orthorhombic CsHBr₂ (#62) by the Bethe-Salpeter equation (on r2SCAN's bands) => height of the lowest singlet exciton above the lowest triplet 762.9 meV, binding energy of the lowest singlet exciton by the Bethe-Salpeter equation 1.132 eV, separation of the lowest singlet from the first that isn't dark 5 meV
antifluorite K₂PtCl₆ by the Bethe-Salpeter equation (on r2SCAN's bands) => height of the lowest singlet exciton above the lowest triplet 324.0 meV, binding energy of the lowest singlet exciton by the Bethe-Salpeter equation 1.568 eV
triclinic K₃RhH₄F₁₀ (#1) by the Bethe-Salpeter equation (on r2SCAN's bands) => height of the lowest singlet exciton above the lowest triplet 595.8 meV, binding energy of the lowest singlet exciton by the Bethe-Salpeter equation 5.002 eV, separation of the lowest singlet from the first that isn't dark 4201 meV
NaRhF4 (Cmmm) by the Bethe-Salpeter equation (on r2SCAN's bands) => height of the lowest singlet exciton above the lowest triplet 765.9 meV, binding energy of the lowest singlet exciton by the Bethe-Salpeter equation 3.469 eV
cubic potassium sodium iridium fluoride (K₂NaIrF₆) (#225) by the Bethe-Salpeter equation (on r2SCAN's bands) => height of the lowest singlet exciton above the lowest triplet 573.4 meV, binding energy of the lowest singlet exciton by the Bethe-Salpeter equation 4.574 eV
monoclinic KCd₃Cl₇·4H₂O (#11) by the Bethe-Salpeter equation (on r2SCAN's bands) => height of the lowest singlet exciton above the lowest triplet 253.2 meV, binding energy of the lowest singlet exciton by the Bethe-Salpeter equation 0.709 eV, separation of the lowest singlet from the first that isn't dark 105 meV